Simulation summary

the reaction cyclo[C(CHCH3)CHCHCHCH]* + O* → cyclo[C(CHCH2)CHCHCHCH]* + OH* on Ru(10-11)
functional: rev-vdW-DF2
remark: not checked against measurements
reaction energy (each species adsorbed separately): 0.16 eV